{"compound": "alpha-aluminum oxide", "system": "Mg_Al-V_O, charge 0, spin 1/2, about C1 symmetry, nucleus: Al with 5 O at 1.80 to 1.96 Å, 2.91 Å from the atom with the most spin", "method": "HSE", "remark": "the isotropic part lacks core polarization", "isotropic ²⁷Al hyperfine coupling a [MHz]": 54.3, "axial ²⁷Al hyperfine coupling b (A∥ = a + 2b) [MHz]": 8.13}